First-principles data

[DFT-HSE06] Al vacancy near the interface of SiO2 on polar Al0.25Ga0.75N surfaces, 0.6 Å into the Al0.25Ga0.75N from interface 1, the metal face, (0001), of Al0.25Ga0.75N against SiO2, at a site bonded to 3 N + 1 O (remark: one site in one model; this method missed its lab check): trap energy ET − EV for the -1/-2 transition, with respect to the Al0.25Ga0.75N valence band = 2.02 eV, conduction band minimum of Al0.25Ga0.75N minus the (-1/-2) charge transition level = 1.70 eV, (-1/-2) charge transition level above the VBM of amorphous SiO2 = 3.00 eV, EC − Et (-1/-2, a-SiO2) = 4.47 eV, trap energy ET − EV for the -2/-3 transition, with respect to the Al0.25Ga0.75N valence band = 2.82 eV, conduction band minimum of Al0.25Ga0.75N minus the (-2/-3) charge transition level = 0.90 eV
[TASK] H_i at the Si3N4/Al0.25Ga0.75N interface for both polarities of Al0.25Ga0.75N, 2.0 Å into the amorphous Si3N4 from interface 2, the N face, (000-1), of Al0.25Ga0.75N against Si3N4, bonded to 1 N at charge +1, bonded to 1 N at charge -1 (remark: one site in one model; includes a wider rearrangement of the stack; the defect moves or rebonds away from this site; the H stays a proton, with its electrons on the stack's own atoms; not converged with the cell's size; the same calculation in HSE06 missed its lab check): trap energy ET − EV for the +1/-1 transition, with respect to the Al0.25Ga0.75N valence band = 2.13 eV